[r²SCAN] ZrRuGa [Imma]: density = 8.813 g/cm³, mean distance to the nearest neighbour = 2.686 Å, lattice constant a = 5.166 Å, lattice constant b = 5.420 Å, lattice constant c = 7.052 Å, mean distance from the Zr site to its 16 nearest neighbours = 3.079 Å
[r²SCAN] Rh₃Pt₃Au₂Zn₄ [I4/mmm]: density = 14.80 g/cm³, mean distance to the nearest neighbour = 2.617 Å, lattice constant a = 4.206 Å, lattice constant c = 19.65 Å, mean distance from Pt to its 12 nearest neighbours = 2.771 Å, mean distance from Rh to its 12 nearest neighbours = 2.771 Å
[r²SCAN] La2ZnSi [Fm-3m]: density = 5.977 g/cm³, mean distance to the nearest neighbour = 3.224 Å, lattice constant a = 7.445 Å, mean distance from the Zn site to its 8 nearest neighbours = 3.224 Å
[r²SCAN] Mn₃ZnC [Pm3̄m], under biaxial strain of +2.4% in the (110) plane: density = 6.213 g/cm³, mean distance to the nearest neighbour = 2.159 Å, shortest distance from C to its first shell of neighbours = 1.997 Å, longest distance from C to its first shell of neighbours = 2.031 Å, strain normal to the (110) plane = -1.084 %
[r²SCAN] Cd₃HgS₃Te [P3m1]: density = 5.679 g/cm³, mean distance to the nearest neighbour = 2.587 Å, lattice constant a = 4.286 Å, lattice constant c = 14.00 Å, mean distance from the Hg site to its 4 nearest neighbours = 2.591 Å
[r²SCAN] AuAl4Si [P4/mmm]: density = 5.144 g/cm³, mean distance to the nearest neighbour = 2.596 Å, lattice constant a = 4.401 Å, lattice constant c = 5.550 Å, mean distance from the Au site to its 8 nearest neighbours = 2.609 Å
[HSE] Cs₄Ca₂Te₃S [Cm]: density = 3.575 g/cm³, mean distance to the nearest neighbour = 3.195 Å, lattice constant a = 16.76 Å, lattice constant b = 7.626 Å, lattice constant c = 8.355 Å, β of the conventional cell = 116.8 °
[r²SCAN+rVV10] galena (lead sulfide) [Fm3̄m], uniaxially strained by +1.5% along [110]: density = 7.538 g/cm³, mean distance to the nearest neighbour = 2.969 Å, shortest distance from S to its first shell of neighbours = 2.969 Å, longest distance from S to its first shell of neighbours = 2.980 Å, mean transverse strain = -0.481 % [experiment: unstrained PbS (Fm-3m): density 7.61 g/cm³ (298 K)]
[r²SCAN] BaCd₂O₃ [P3̄m1] (remark: doubtful: two programs disagree under PBEsol): density = 7.376 g/cm³
[GGA-PBEsol] Ge2Sn [P4/nmm]: density = 6.769 g/cm³, mean distance to the nearest neighbour = 2.910 Å, lattice constant a = 4.088 Å, lattice constant c = 7.749 Å, mean distance from the Ge site to its first shell of neighbours = 3.008 Å
[r²SCAN] HgCdSn₂Se₄ [C2/m]: density = 6.918 g/cm³, mean distance to the nearest neighbour = 2.753 Å, lattice constant a = 13.95 Å, lattice constant b = 4.158 Å, lattice constant c = 7.227 Å, β of the conventional cell = 97.22 °
[GGA-PBEsol] Pd2Pt2Al [C2/m]: density = 14.38 g/cm³, mean distance to the nearest neighbour = 2.698 Å, lattice constant a = 8.581 Å, lattice constant b = 3.929 Å, lattice constant c = 6.037 Å, β of the conventional cell = 134.4 °